First-principles data

When BiVS4 (space group P-6m2) (-1.2% uniaxial strain along [1-100]) is calculated with PBE+D3(BJ), the mean transverse strain ε_trans is 0.546 %. We ran rev-vdW-DF2 on MoTaSTe3 (space group P3m1) (-1.2% uniaxial strain along [1-100]) and found that its mean transverse strain ε_trans is 0.189 %. When h-MgO (space group P6_3/mmc) (+1.5% uniaxial strain along [0001]) is calculated with DFT-PBE, the mean transverse strain ε_trans is -0.370 %. When GaTi6BSb (space group P-6) (-0.5% uniaxial strain along [0001]) is calculated with DFT-PBE, the mean transverse strain ε_trans is 0.136 %.